[DFT-r2SCAN] HfNiAl (space group P-62c): average volume per atom = 15.4 A^3/atom